Calculated properties

Formula; Space group; Method; Result
EuTaO2N; P4/mbm; r²SCAN; volume 12.8 Å³ per atom
CuMnTe2; I-42d; r²SCAN; formation energy -0.29 eV per atom
rhombohedral Zr2WCo3; R-3m; r²SCAN; "largest atomic moment 1.33 μB; magnetisation 0.00 T; size of the spin polarisation at Fermi level 0.0 %; lead of parallel spins over the best other order -26.1 meV per magnetic atom"
orthorhombic dicalcium cuprate (Ca2CuO3); Immm; r2SCAN linear response; "magnon bandwidth by linear response 486 meV; Curie-Weiss temperature by linear response -376 K; magnon speed by linear response 276.3 km/s"
hexagonal TaRu3; P6_3/mmc; GGA-PBE; "shear modulus 95 GPa; Young's modulus 255 GPa"
orthorhombic LaCdAl2; Cmcm; r²SCAN; formation energy -0.45 eV per atom
cubic RbMnCrF6; F-43m; r²SCAN; net magnetic moment 0.89 μB per atom
tetragonal CdFeMo2O8; I-4; r2SCAN+U; computed band gap 1.82 eV
orthorhombic cobalt chromate (CoCrO4); Cmcm; r²SCAN; "largest altermagnetic splitting 0.08 eV; mean altermagnetic splitting 0.020 eV; lead of the best altermagnetic order over the best other -1.4 meV per magnetic atom"
MnFeScO4; Imma; HSE; net magnetic moment 0.00 μB per atom
orthorhombic TiNiGe; Pnma; GGA-PBE; formation energy -0.68 eV per atom
rhombohedral ZrAl8C7; R-3m; r²SCAN; computed band gap 0.00 eV
monoclinic FeS2O7; C2; r2SCAN+U; volume 12.5 Å³ per atom
trigonal Li7Y3Ag2P6; P31m; HSE; computed least direct gap 1.82 eV
Cs2GeSi; P-42m; r²SCAN; formation energy -0.01 eV per atom
tetragonal Y2SbO2; I4/mmm; r²SCAN; "density 5.61 g/cm³; cohesive energy 6.27 eV/atom; states at Fermi level 0.13 per eV per atom"